First-principles data

r2SCAN on HSE06 geometries gives C at the Al position adjacent to La at the Al position in sapphire (aluminum oxide) (charge 0, spin 1/2, about C1 symmetry, nucleus: O with 1 C at 1.34 Å and 2 Al at 1.90 to 2.05 Å, 1.34 Å from the atom with the most spin) (remark: in a test radical the isotropic part was over 25% off the all-electron value) an a_iso(¹⁷O) of -43.3 MHz and an axial component of the ¹⁷O hyperfine tensor, (A∥ − A_iso)/2 of -13.6 MHz. DD-PBE0 on HSE06 geometries predicts that Ca at the Zr position adjacent to Ta at the Zr position in baddeleyite (zirconium dioxide) (charge -2, spin 1/2, about C1 symmetry, nucleus: O with 1 Ta at 2.03 Å and 2 Zr at 2.08 to 2.14 Å, 2.03 Å from the atom with the most spin) has an a_iso(¹⁷O) of 3.64 MHz, an axial component of the ¹⁷O hyperfine tensor, (A∥ − A_iso)/2 of -2.76 MHz, a ¹⁷O quadrupole coupling constant of -1.66 MHz and a Voronoi atomic spin population ρ of 0.034 electrons. r2SCAN on HSE06 geometries predicts that Y on Hf's site next to Y on Hf's site in HfO2 (space group Pca21) (charge -1, spin 1/2, about C1 symmetry, nucleus: O with 2 Hf at 2.12 to 2.15 Å, 1 O at 2.37 Å and 1 Y at 2.38 Å, with the most spin) (remark: this charge is never the stable one; the electron may be partly the host's own; in a test radical the isotropic part was over 25% off the all-electron value) has an a_iso(¹⁷O) of -77.5 MHz and an axial component of the ¹⁷O hyperfine tensor, (A∥ − A_iso)/2 of -90.4 MHz.